{"formula": "Hf2ZrS4Te2", "sg": "P3m1, trigonal", "xc": "rVV10", "incompressibility [GPa]": 34}
{"formula": "Nb4CoIr3", "sg": "I4/mmm, tetragonal", "xc": "DFT-PBEsol", "incompressibility [GPa]": 267}
{"formula": "K2Cu2SSe", "sg": "Amm2", "xc": "DFT-PBEsol", "incompressibility [GPa]": 19}
{"formula": "Cs2SiCl4Br2", "sg": "I4/mmm, tetragonal", "xc": "PET-MAD-S 1.6 (machine-learned potential)", "incompressibility [GPa]": 11}